First-principles data

Crystal  Symmetry  System  Theory  Index of refraction at λ = 589 nm (if hν is below the direct bandgap)  Birefringence at 589 nm (if below the direct band gap)
tetraphosphorus pentasulfide  P2₁/m, no. 11  gap: HSE06, wavelength: 589, thickness: 500  r2SCAN with independent particles and HSE06's gap, at 589 nm  2.46  0.243
Mo2Sb3O9(BO3)  P1  gap: G0W0, wavelength: 589, thickness: 500  r2SCAN with independent particles and G0W0's gap, at 589 nm  2.11  0.124